{"formula": "interstitial O in amorphous InGaZnO4 of low density (5.24 g/cm³)", "case": "at a site where it rests at charge 0 as a peroxide ion, with O bonded to Ga at 1.87 Å, Zn at 2.11 Å, and O bonded to Ga at 1.91 Å, In at 2.54 Å", "xc": "HISS", "remark": "a learned potential made the glass; not checked against measurements, and a related check on crystals missed; a single hole may be bound too weakly; one site in one model; a lower form of another sort isn't counted", "(0/−) charge transition level below the CBM [eV]": 1.15, "(−/2−) charge transition level below the CBM [eV]": 2.16, "(0/−) charge transition level above the VBM [eV]": 2.07, "(−/2−) charge transition level above the VBM [eV]": 1.06}
{"formula": "substitutional fluorine impurity (F_O) in amorphous In-Ga-Zn-O of composition In:Ga:Zn = 2:1:3", "case": "at an O site originally bonded to Zn at 1.98 Å, Zn at 2.02 Å, In at 2.07 Å, In at 2.23 Å", "xc": "HSE06", "remark": "a learned potential made the glass; not checked against measurements; one site in one model; includes a lasting rearrangement of the glass", "(+/−) charge transition level below the CBM [eV]": -1.33}
{"formula": "O interstitial in amorphous In-Zn-O (In:Zn = 1:3)", "case": "at a site where it rests at charge 0 as a peroxide ion, with O bonded to Zn at 2.06 Å, Zn at 2.06 Å, In at 2.40 Å, and O bonded to Zn at 1.96 Å, Zn at 2.16 Å, Zn at 2.24 Å", "xc": "HISS", "remark": "a learned potential made the glass; not checked against measurements, and a related check on crystals missed; one site in one model; includes a lasting rearrangement of the glass", "(0/2−) charge transition level below the CBM [eV]": 1.08, "(0/2−) charge transition level above the VBM [eV]": 1.94}
{"formula": "O interstitial in amorphous In-Ga-O (In:Ga = 1:1)", "case": "at a site where it rests at charge 0 as a peroxide ion, with O bonded to Ga at 1.97 Å, In at 2.23 Å, In at 2.53 Å, and O bonded to Ga at 1.85 Å, In at 2.34 Å", "xc": "r2SCAN", "remark": "a learned potential made the glass; not checked against measurements, and a related check on crystals missed; the RPA puts such levels lower in energy; one site in one model", "(0/2−) charge transition level below the CBM [eV]": 1.09}